Simulation summary

pristine Pt(111), surface Pt atom (bonded to 2 H and 9 Pt; 0.1 Å above the adsorbate-free surface's top heavy atom) beside the adsorbed product of the step H2 → H* + H* (H2 dissociates at a bond to H), coverage 0.94 per nm² by PBEsol ΔSCF on r²SCAN+rVV10 geometries (remark: the program warned about the relaxation's electronic state; the product may have lower forms) => core-level Pt 4f7/2 binding energy (from the Fermi level, calibrated to one measured line) 70.94 eV, core-level Pt 4f7/2 binding-energy shift (relative to the substrate's own line) -0.12 eV